Calculated properties

At the PET-MAD-S 1.6 (machine-learned potential) level, W2O3Se3 (Cmm2) shows a frequency of the lowest Γ-point optical mode (negative values denote imaginary frequencies) of -65.05 cm^-1.

At the DFT (PBE) level, Cd2Hg2S3Se (P3m1) (+2% biaxial strain in the (10-10) plane, other dimensions held) shows a frequency of the lowest Γ-point optical mode (negative values denote imaginary frequencies) of 24.71 cm^-1.

According to EAM (force field), ordered W0.25Mo0.75 (Cmmm) (uniaxial ε_[010] = -4.5%, ε_⊥ = 0) has a frequency of the lowest Γ-point optical mode (negative values denote imaginary frequencies) of 97.35 cm^-1.

According to SevenNet-l3i5 (machine-learned potential), NaZnAs (P4/nmm) ((001)-plane biaxial strain: +0.75%) has a frequency of the lowest Γ-point optical mode (negative values denote imaginary frequencies) of 77.15 cm^-1.

According to PET-OMAD-S+D3(BJ) (machine-learned potential), CaMgCl4 (C2/m) has a frequency of the lowest Γ-point optical mode (negative values denote imaginary frequencies) of 74.80 cm^-1.

According to SevenNet-l3i5 (machine-learned potential), CsCl-type VRu ((001)-plane biaxial strain: -2%) has a frequency of the lowest Γ-point optical mode (negative values denote imaginary frequencies) of 58.37 cm^-1.

When AlN (P63mc) is measured, the electronic permittivity is 4.6 and the refractive index is 2.11 (at 1550 nm, 300 K). At the DFT (PBE) level, 2H-aluminium nitride shows a frequency of the lowest Γ-point optical mode (negative values denote imaginary frequencies) of 237.4 cm^-1, an orientationally averaged electronic relative permittivity ε_r,∞ of 4.543, a long-wavelength refractive index n_∞ averaged over polarisation directions of 2.131 and a double refraction (n_e − n_o) of 0.052.

At the rev-vdW-DF2 level, Cd2PI (P3m1) shows a frequency of the lowest Γ-point optical mode (negative values denote imaginary frequencies) of 31.60 cm^-1.